RuF2 adsorbed on CsCl-type RuSi(110) with Ru/Si termination by rev-vdW-DF2 -> shortest interfacial Ru–Si bond, adsorbate Ru to surface Si 2.30 Å, shortest Ru(adsorbate)–Ru(surface) bond length 2.78 Å, shortest interfacial F–Ru bond, adsorbate F to surface Ru 2.20 Å, intramolecular Ru–F bond length of the adsorbed species 1.99 Å
aqueous [CrCl2(OH)2(H2O)2]⁻, octahedral, quartet by B3LYP-D4/C-PCM with no outer waters -> largest harmonic vibrational wave number ν̃ 3813 cm-1
gas-phase reaction TaCl<sub>5</sub> + HI → TaCl<sub>4</sub>I + HCl by transition-state theory with Eckart tunneling on r2SCAN-D4//ωB97X-D3(BJ) (remark: the same calculation in ωB97M-V missed its lab check on rates) -> log₁₀ of the second-order rate constant (cm³ molecule⁻¹ s⁻¹) in the infinite-pressure limit at 100 °C -16.0, log₁₀ of the second-order rate constant (cm³ molecule⁻¹ s⁻¹) in the infinite-pressure limit at 200 °C -15.4, log₁₀ of the second-order rate constant (cm³ molecule⁻¹ s⁻¹) in the infinite-pressure limit at 300 °C -14.9, log₁₀ of the second-order rate constant (cm³ molecule⁻¹ s⁻¹) in the infinite-pressure limit at 400 °C -14.6
interstitial Mo in amorphous W<sub>2</sub>C, largest interstitial voids as initial sites, relaxed, arithmetic mean over sites by RPBE on r2SCAN geometries (remark: the same calculation in r2SCAN missed its lab check; a learned potential made the glass; single hops understate the barrier to diffusion) -> minimum single-hop barrier 2.44 eV, formation energy of the saddle-point configuration of the lowest-barrier hop, with μ_Mo = E(bulk Mo) 3.22 eV
α-cristobalite SiO2(101) with 4.9 Si-H per nm², recoil ejection of O from the surface, primary knock-on atom O, 1.34 Å deeper than the outermost atom, 2 O–Si bonds to the slab, directed along the normal toward vacuum, 1.63 nm² cell, 0 K by RPBE on r2SCAN geometries (remark: not checked against measurements) -> rigid dissociation energy for loss of neutral O (no atoms relaxed) 8.79 eV
reaction Ta((CH3)3CN)(NH3)* → Ta((CH3)3CN)(NH2)* + H* on N-terminated ε-TaN(10-11) by RPBE//rev-vdW-DF2 (remark: this method puts whole depositions too far uphill) -> surface reaction energy ΔE, each adsorbate in its own cell -1.70 eV
Si(111) covered by 1 ML H (one per top Si atom), etch step (*Si)2Si(OH)2 + HF(g) → (*Si)SiF(OH)2 + *SiH (HF breaking the Si-Si back bond; once the site has reacted with 1 H2O), 1.15 nm^2 surface supercell by ωB97M-V//r2SCAN+rVV10 with a CCSD(T) cluster correction (remark: not checked against measurements) -> adsorption energy of the reactant in the initial state, negative when bound -0.45 eV, energy of reaction, separated reactants to product -1.17 eV
bare Au(111) substrate, ordered monolayer of the carboxylic acid C5H10O2 (R-COOH → RCOO* + ½ H2, R = butyl), molecules packed at 4.58 per nm², 1 to a cell by BEEF-vdW on rev-vdW-DF2 geometries (remark: not checked against measurements; without the herringbone reconstruction) -> ΔE<sub>rxn</sub> per molecule (vs uncoated surface + gas, negative if favourable) 0.27 eV, bare-surface work function Φ<sub>0</sub> 5.34 eV
the gas-phase dissociative electron attachment e⁻ + GaCl(NMe3) → GaCl⁻ + NMe3 by PBE0-D3(BJ)//ωB97X-D3(BJ) (remark: not checked against measurements) -> thermochemical threshold at 0 K 0.32 eV
reaction 2 MoO2Cl2(g) + SiH(CH3)3(g) → Mo(s) + MoOCl2(g) + SiCl2(g) + 3 CO(g) + 5 H2(g) by RPBE//rev-vdW-DF2 (remark: this method missed its lab check, putting depositions too far uphill) -> electronic contribution to the reaction energy 9.15 eV, reaction free energy at 200 °C with each gas at 1 bar 3.61 eV, reaction free energy at 300 °C with each gas at 1 bar 2.66 eV, reaction free energy at 400 °C with each gas at 1 bar 1.71 eV
amorphous InGaZnO<sub>4</sub> (a-InGaZnO<sub>4</sub>), O atom (bonded to 2 In and 1 Ga; 2.79 Å from the defect) at interstitial H (charge +1; as a hydroxyl; nearest metals In at 2.3 Å, Ga at 2.4 Å, In at 2.5 Å, Ga at 2.6 Å and Ga at 2.9 Å) by LAK on r2SCAN geometries (remark: such values missed their lab check; a learned potential made the glass) -> C_Q(¹⁷O) 5.57 MHz
MeSO3H adsorbed on bare Cu(111), 1.14 intact molecules per nm² by vdW-DF2 (remark: the same calculation in r2SCAN+rVV10 missed its lab check) -> ΔE<sub>ads</sub> (negative means binding) -0.41 eV